Computed values

r²SCAN+U shifted to the HSE06 gap predicts that CoAsO4 (Imma) has a refractive index at 589 nm (along a) of 2.18, a refractive index at 589 nm (along b) of 2.12 and a refractive index at 589 nm (along c) of 2.15.